Q: What does rVV10 give for a Br dopant on a S site (Br_S) (site 1 of 3) in ordered GeSb2S1.5Te2.5 (space group Cm) (site fraction 1/9) (remark: doubtful)?
A: The substitution energy E_sub is 0.01 eV.

Q: What does GGA-PBEsol give for a Lu dopant on a La site (Lu_La) in AuInLaSr (space group F-43m) (site fraction 1/8)?
A: The substitution energy E_sub is 0.24 eV.

Q: What does GGA-PBEsol give for Ag3Se4Te (space group Pmn21) (remark: without LO-TO splitting)?
A: The highest optical phonon frequency at Γ is 173 cm-1.

Q: What does GGA-PBEsol give for an Ir dopant on a Se site (Ir_Se) (site 3 of 3) in zirconium triselenide (ZrSe3) (space group P21/m) (site fraction 1/24)?
A: The density of states within about 0.4 eV of the Fermi energy is 0.327 states/eV per atom.

Q: What does r²SCAN give for GaHf4N2Sn (space group P-6m2)?
A: The density of states within about 0.2 eV of the Fermi energy is 0.373 states/eV per atom.

In experiments on HfS2 (P-3m1), the band gap is 1.96 eV (n-type).
Q: What does HSE give for a Mn dopant on a Hf site (Mn_Hf) in 1T-hafnium disulfide (space group P-3m1) (site fraction 1/9)?
A: The calculated largest gap near E_F is 1.068 eV, the calculated gap between the highest occupied and lowest unoccupied levels is 1.068 eV, the net magnetic moment of the simulation cell (spin only) is 3 μB and the highest spin moment of any atom is 3.488 μB.

Task: estimate the GGA-PBEsol result for a neutral Ti vacancy (11-fold site) in Ti6AuAs2 (space group P31m) (27-atom cell, from the pure elements) (remark: doubtful: a label or description may not fit the structure that was computed).
Answer: ΔE_f 1.50 eV

Q: What does HSE give for Rh7Y (space group Fm-3m)?
A: The density of states within about 0.4 eV of the Fermi energy is 0.624 states/eV per atom.